- HfO2 (hafnia) [No. 29], complex of Y substituting for Hf and Si substituting for Hf (Y_Hf–Si_Hf), 0 charge state, S = 1/2, symmetry close to C1: HSE06 hybrid DFT (remark: a lower, rearranged state exists; the electron may be partly the host's own) total net spin on hafnium atoms -0.03 electrons, total net spin on oxygen atoms 1.03 electrons, total net spin on silicon atoms 0.00 electrons, total net spin on yttrium atoms 0.00 electrons